With scalar-relativistic MP2, we obtain for the F–Ti pair (neutral atoms, isolated) (zero of energy at infinitely separated atoms, lowest electronic state obtained) (remark: not checked against measurements) an interaction energy (0.125 Å apart) of 9888.7 eV, an interaction energy (0.15 Å apart) of 7224.3 eV, an interaction energy (0.2 Å apart) of 4166.1 eV, an interaction energy (0.25 Å apart) of 2592.1 eV, an interaction energy (0.3 Å apart) of 1721.6 eV and an interaction energy (0.35 Å apart) of 1209.1 eV.
Calculations on the Cu–Kr pair (neutral atoms, isolated) (zero of energy at infinitely separated atoms, lowest electronic state obtained) with scalar-relativistic r2SCAN (remark: not checked against measurements) yield an interaction energy (1.2 Å apart) of 43.93 eV, an interaction energy (1.3 Å apart) of 28.18 eV, an interaction energy (1.4 Å apart) of 18.01 eV, an interaction energy (1.5 Å apart) of 11.42 eV, an interaction energy (1.6 Å apart) of 7.175 eV and an interaction energy (1.8 Å apart) of 2.745 eV.